Calculated properties

[B3LYP-D4/C-PCM with 12 explicit outer waters] aqueous-phase [Ni(C2H3N3)(H2O)5]2+, octahedral, triplet, ligand bound by 1 ring N, protonated at ring N; ligand, in any protonation state: 1,2,3-triazole: mean length of the bonds between Ni and the ligand's endocyclic N = 2.080 Å, mean Ni–O(aqua) distance = 2.111 Å, number of H-bonds donated by the solute to the outer waters = 10, hydrogen-bond number NHB (donor: outer waters, acceptor: solute) = 4